Simulation summary

r2SCAN+rVV10 gives the (100) face of Ag4SCl2 in Fd-3m (remark: the crystal distorts in a learned potential) a semilocal ionisation energy of 6.34 eV and a semilocal electron affinity of 5.36 eV.
r2SCAN+rVV10 predicts that the (010) surface of ZnV2O6 in Ccce has a semilocal ionisation energy of 8.90 eV and a semilocal electron affinity of 7.25 eV.